First-principles data

Q: What does r2SCAN+rVV10 give for the reaction AsH3(g) → AsH2* + H* (dissociative adsorption) at the two atoms of one dimer (bare Si and bare Si) on clean Si(001)-(2×1) (surface supercell of 2.36 nm²)?
A: The interatomic distance of the newly created As-Si bond in the reaction product is 2.38 angstrom and the interatomic distance of the newly created H-Si bond in the reaction product is 1.49 angstrom.